Simulation summary

Calculations on GaPd$_{2}$Dy (space group Pnma) with DFT-PBE (remark: 4f moments left out) yield a net magnetization of 0.0 Bohr magnetons per atom.
With r2SCAN+rVV10, we obtain for Li$_{2}$PtO$_{6}$H$_{6}$ (space group C2) a net magnetization of 0.0 Bohr magnetons per atom.
Calculations on UMoB4 (space group Pbam) with DFT (r2SCAN) (remark: the magnetic order is undecided) yield a net magnetization of 0.3 Bohr magnetons per atom.
Calculations on CrCs$_{4}$P$_{2}$Cl (space group I4/m) with r2SCAN+rVV10 (remark: the magnetic order is undecided) yield a net magnetization of 0.4 Bohr magnetons per atom.
With r2SCAN+U, we obtain for Ni$_{4}$ZnO$_{5}$ (space group R3m) a net magnetization of 0.0 Bohr magnetons per atom.
Calculations on Nb$_{3}$Li$_{3}$Se$_{2}$S$_{4}$ (space group P-62m) with HSEsol yield a net magnetization of 0.0 Bohr magnetons per atom.
With r2SCAN+rVV10, we obtain for KHg2TlAs2 (space group P21/m) a net magnetization of 0.0 Bohr magnetons per atom.
Calculations on Ba(OH)$_{2}$·H$_{2}$O (space group Pmn2$_{1}$) with r2SCAN+rVV10 yield a net magnetization of 0.0 Bohr magnetons per atom.
Calculations on AgSrGe (space group P6$_{3}$/mmc) with DFT (r2SCAN) yield a net magnetization of 0.1 Bohr magnetons per atom.
With r2SCAN+D4, we obtain for ThCdBr$_{6}$ (space group R-3) a net magnetization of 0.0 Bohr magnetons per atom.
With DFT (r2SCAN), we obtain for BaPdC$_{4}$N$_{4}$ (space group P4/mmm) a net magnetization of 0.0 Bohr magnetons per atom.
With DFT (r2SCAN), we obtain for NaCr2O4 (space group C2/m) a net magnetization of 0.7 Bohr magnetons per atom.
Calculations on KLi2NbO4 (space group Ama2) with DFT (r2SCAN) yield a net magnetization of 0.0 Bohr magnetons per atom.
With DFT (r2SCAN), we obtain for Sn3WO6 (space group R3m) a net magnetization of 0.0 Bohr magnetons per atom.
With hybrid DFT (HSE06), we obtain for orthorhombic AlGdO$_{3}$ a net magnetization of 0.0 Bohr magnetons per atom.
With DFT-PBE, we obtain for Sb$_{2}$AsS$_{2}$ (space group C2/m) a net magnetization of 0.0 Bohr magnetons per atom.
Calculations on WO3 (space group Pnma) with DFT-PBE yield a net magnetization of 0.0 Bohr magnetons per atom.
Calculations on OsHf$_{3}$C$_{2}$ (space group P-3m1) with DFT (r2SCAN) yield a net magnetization of 0.0 Bohr magnetons per atom.
Calculations on AcNd (space group P4/mmm) with DFT (r2SCAN) (remark: 4f moments left out) yield a net magnetization of 0.0 Bohr magnetons per atom.
Calculations on MoMn2Ga2 (space group I4/mmm) with DFT (r2SCAN) yield a net magnetization of 0.0 Bohr magnetons per atom.
Calculations on AlCeSi (space group I4$_{1}$md) with DFT-PBE yield a net magnetization of 0.3 Bohr magnetons per atom.
With r2SCAN+rVV10, we obtain for Fe$_{2}$AgNaSe$_{4}$ (space group Cm) a net magnetization of 0.0 Bohr magnetons per atom.
Calculations on ZnMg$_{2}$F$_{6}$ (space group P4$_{2}$/mnm) with DFT (r2SCAN) yield a net magnetization of 0.0 Bohr magnetons per atom.
With DFT-PBE, we obtain for NaSbF6 (space group R-3) a net magnetization of 0.0 Bohr magnetons per atom.